According to GGA-PBEsol, the Sb_n cluster (n = 4) on silylated α-cristobalite SiO2(101) (OSiMe3 coverage 2.4 nm⁻², OH coverage 2.4 nm⁻²) (lowest-energy structure found, unreacted with the surface) (remark: the same calculation in r2SCAN+rVV10 missed its lab check; may include a change of the surface itself) has an Eb/n relative to isolated gas-phase atoms (positive = bound) of 2.65 eV.